| crystal | space group | case | method | remark | work function [eV] |
|---|---|---|---|---|---|
| KAgInCl6 | C2 | (100) surface, 3.5 Å film | HSE06 | - | 6.58 |
| hexagonal BaNi₂Ge (101̄0) | No. 194 | film 10.7 angstroms in thickness | r2SCAN | - | 2.94 |
| Zr2Co2Sn | Cmmm | (100) surface, 5.8 Å film | HSE06 | - | 3.88 |
| Ti2Co7 | - | (001) film, about 12 Å thick, with Ni for the outermost Co | r2SCAN | doubtful | 4.65 |
| trigonal BaGa₂Ge₂ (101̄1) | No. 164 | film 10.0 angstroms in thickness | LDA | doubtful | 3.40 |
| monoclinic Sc₂Pd₂Ge (110) | No. 15 | film 9.5 angstroms in thickness | r²SCAN+D3(BJ)+SOC | - | 3.04 |
| tetragonal InBi (100) | No. 129 | film 4.9 angstroms in thickness | LDA | doubtful | 4.30 |
| PtPS | P213 | (001) surface, 8.7 Å film | LDA | - | 5.41 |
| TaNbSi | - | (110)-oriented film, t_film ≈ 9 Å, surface ∥ parent {112}_tet, Zr replacing the outermost Ta | PBEsol | - | 3.56 |
| trigonal Co₂Ag (101̄0) | No. 164 | film 9.1 angstroms in thickness | LDA | - | 5.12 |
| VTaC₂ | - | (100)-oriented film, around 13 angstroms thick, outermost vanadium swapped out for tungsten | r2SCAN | - | 3.98 |
| Pd₄Ag₃ | - | (101)-oriented film, approx. thickness: 8 Å, orientation: {771} (parent cubic basis) | r2SCAN | - | 4.56 |
| GeSi6C | R3m | (11-20) surface, 7.4 Å film | LDA | - | 5.10 |
| orthorhombic W₆Mo (001) | No. 69 | film 15.6 angstroms in thickness | r2SCAN | - | 4.85 |
| hexagonal MgAu₂Ga (101̄0) | No. 194 | film 11.4 angstroms in thickness | MGGAC | - | 4.16 |
| Tm | - | (001)-oriented film, with a thickness of about 8 Å | PBEsol | doubtful | 2.72 |